First-principles data

Within PBEsol on HSE06 geometries, the model's 16 P atoms bonded to three Ga and one In in the In0.5Ga0.5P in a stack of In0.5Ga0.5P/GaAs(001) with the In0.5Ga0.5P coherently strained to the substrate (remark: atoms' shifts narrowly missed their lab check; one small model of the interface; the alloy is an ordered stand-in) is found to have a ⟨ΔEB⟩ of P 2p (initial state, zero at the mean line inside the In0.5Ga0.5P) of 0.09 eV, a min. initial-state P 2p CLS (vs. In0.5Ga0.5P interior average) of 0.09 eV and a maximum initial-state chemical shift of the P 2p binding energy from its average inside the In0.5Ga0.5P of 0.09 eV.